PBEsol predicts that orthorhombic GdCuO₃(100) (space group Pnma, #62) (film thickness 9.4 Å) has a work function of 5.55 eV.
HSE06 gives cubic ScPtAgZn(110) (space group F4̄3m, #216) (film thickness 9.0 Å) a work function of 4.04 eV.
PBEsol gives cubic ZrAuZn₂(110) (space group Fm3̄m, #225) (film thickness 9.0 Å) a work function of 4.35 eV.
vdW-DF3-opt1 predicts that monoclinic TaNbN(010) (space group P2₁/m, #11) (film thickness 9.3 Å) has a work function of 3.90 eV.
LDA predicts that tetragonal Hf₃TaMn₄(110) (space group P4/mmm, #123) (film thickness 10.9 Å) has a work function of 4.17 eV.
r2SCAN+SOC gives tetragonal Sc₂Cu₂Sn(100) (space group P4/mbm, #127) (film thickness 3.5 Å) a work function of 3.66 eV.
PBEsol predicts that the (101) surface of Mn8Co (space group I4/mmm) (9.4 Å film) (remark: doubtful) has a work function of 4.16 eV.
PBEsol predicts that monoclinic PdAu₃In₂(001) (space group C2/m, #12) (film thickness 8.9 Å) has a work function of 4.36 eV.
HSE06 predicts that the (100) surface of BaPd2Sn2 (space group P4/nmm) (9.5 Å film) has a work function of 3.71 eV.
PBEsol gives rhombohedral Ru₅Co(101̄0) (space group R32, #155) (film thickness 8.0 Å) a work function of 4.56 eV.
HISS gives rhombohedral Ti₂RhN(112̄0) (space group R3̄m, #166) (film thickness 7.3 Å) a work function of 3.45 eV.
HISS gives orthorhombic LaZn₄(110) (space group Cmcm, #63) (film thickness 15.9 Å) a work function of 3.55 eV.
HSE06 predicts that tetragonal Ca₂Rh(101) (space group I4/mcm, #140) (film thickness 4.6 Å) has a work function of 2.89 eV.
LDA predicts that tetragonal NbTe₄(100) (space group P4/mcc, #124) (film thickness 6.5 Å) has a work function of 4.77 eV.
HSE06 predicts that tetragonal Y₅AgIn₄(101) (space group P4/mmm, #123) (film thickness 10.5 Å) has a work function of 3.70 eV.
r2SCAN+rVV10 gives tetragonal ZrTiCu(100) (space group P4/nmm, #129) (film thickness 7.6 Å) a work function of 3.61 eV.